{"compound": "amorphous InGaZnO4 generated with a cooling rate of 3 K/ps", "system": "Zn atom (bonded to 4 O; 3.11 Å from the defect) at an O vacancy holding two H (charge +2; as one H on metal and a hydroxyl; the missing O was bonded to 2 In, 1 Ga and 1 Zn; nearest metals Ga at 1.9 Å, Zn at 2.1 Å, In at 2.3 Å, In at 2.5 Å and Zn at 3.3 Å)", "method": "DFT (r2SCAN)", "remark": "not checked against measurements; a learned potential made the glass; without the cell's charged background, about 0.2 eV higher per unit of positive charge; with the core hole its sign may differ", "initial-state chemical shift of the Zn 1s binding energy from its mean in the defect-free film [eV]": 0.39, "initial-state zinc 1s core-electron binding energy minus that of the same atom without the defect [eV]": 0.42}